Calculated properties

Mg(EtCp)2 adsorbed on hydroxylated α-Al2O3(0001), with 15.3 bridging OH per nm², undissociated, 0.73 molecules/nm² by r2SCAN+rVV10 (remark: partly dissociated, with a bond stretched by over 18%) → shortest bond from adsorbate Mg to surface O 2.04 angstrom, maximum adsorption-induced Mg–C bond length change 1.831 angstrom, largest change in carbon-carbon bond length on adsorption 0.021 angstrom